formula & symmetry & system & theory & distance from the Pt atom to its nearest neighbour, As (charge +2) [Å] & distance from the Pt atom to its nearest neighbour, As (charge +1) [Å] & distance from the Pt atom to its nearest neighbour, Al (charge -1) [Å] \\
\hline
InAl3As4 & P-43m & interstitial platinum, alloy with an ordered atomic arrangement & r²SCAN & 2.27 & 2.35 & 2.42 \\